First-principles data

With DFT (r2SCAN), we obtain for cubic Pt in Fm-3m (pure shear stress on the (001) plane in the [110] direction) (remark: a lower, probably false magnetic state was set aside; past the first instability in r2SCAN) a length of the most stretched Pt–Pt bond at 7% shear strain of 2.872 angstrom, a length of the most stretched Pt–Pt bond at 10.5% shear strain of 2.923 angstrom, a length of the most stretched Pt–Pt bond at 11.4% shear strain of 2.936 angstrom, a length of the most stretched Pt–Pt bond at 12.2% shear strain of 2.949 angstrom, a length of the most stretched Pt–Pt bond at 14% shear strain of 2.976 angstrom and a length of the most stretched Pt–Pt bond at 15.8% shear strain of 3.003 angstrom.